First-principles data

Q: What does r²SCAN give for tetragonal BaMgGaSn2 [I-4m2]?
A: The lattice parameter a is 4.734 Å, the cell parameter along the c axis is 12.77 Å, the crystallographic density D_x is 5.440 g/cm^3 and the mean nearest-neighbor separation is 3.048 Å.

Q: What does r²SCAN give for Cu2CdSnTe4 [I-42m] (-0.8% uniaxial strain along [001])?
A: The lattice parameter a is 6.273 Å, the cell parameter along the c axis is 12.27 Å, the crystallographic density D_x is 5.973 g/cm^3, the mean nearest-neighbor separation is 2.643 Å, the shortest Te–X distance (X in the first shell) is 2.584 Å and the distance from tellurium to the furthest atom in its first coordination sphere is 2.838 Å.
In the lab, unstrained Cu2CdSnTe4 (stannite, I-42m) shows a = 6.198, c = 12.256 Å (300 K). In the lab, unstrained Cu2CdSnTe4 (tetragonal, I-42m) shows a density of 6.1318 g/cm³ (calculated from lattice parameters, X-ray diffraction).

Task: estimate the r²SCAN result for CoIr2 [P-3m1].
Answer: lattice parameter a 2.674 Å, cell parameter along the c axis 6.419 Å, crystallographic density D_x 18.52 g/cm^3, mean nearest-neighbor separation 2.587 Å and average distance from Co to its 12 nearest neighbors 2.631 Å

Q: What does r²SCAN give for tetragonal Au2InSnBiSb [P-4m2]?
A: The lattice parameter a is 4.811 Å, the cell parameter along the c axis is 6.777 Å, the crystallographic density D_x is 10.14 g/cm^3, the mean nearest-neighbor separation is 2.914 Å, the average distance from Sn to its 4 nearest neighbors is 2.850 Å and the average distance from Bi to its 4 nearest neighbors is 3.041 Å.

Q: What does r²SCAN give for rhombohedral lithium niobite [R3m]?
A: The lattice parameter a is 2.895 Å, the cell parameter along the c axis is 15.88 Å, the crystallographic density D_x is 5.699 g/cm^3 and the mean nearest-neighbor separation is 2.105 Å.

Q: What does r²SCAN give for orthorhombic iron orthotantalate [F222]?
A: The lattice parameter a is 5.453 Å, the lattice parameter b is 5.454 Å, the cell parameter along the c axis is 9.924 Å, the crystallographic density D_x is 6.769 g/cm^3 and the mean nearest-neighbor separation is 1.976 Å.

Task: estimate the r2SCAN+D3(BJ) result for 1T-hafnium disulphide [P-3m1] ((0001) plane strained biaxially by +1%).
Answer: lattice parameter a 3.656 Å, cell parameter along the c axis 5.838 Å, crystallographic density D_x 5.962 g/cm^3, mean nearest-neighbor separation 2.542 Å, shortest S–X distance (X in the first shell) 2.542 Å and distance from sulfur to the furthest atom in its first coordination sphere 2.542 Å
When unstrained HfS2 (P-3m1) is measured, the density is 6.03 g/cm³. When unstrained HfS2 (octahedral coordination, P-3m1) is measured, a = 3.635, c = 5.837 Å.

Task: estimate the r²SCAN result for Ti2Au3 [P4/nmm].
Answer: lattice parameter a 3.389 Å, cell parameter along the c axis 14.67 Å, crystallographic density D_x 13.53 g/cm^3 and mean nearest-neighbor separation 2.771 Å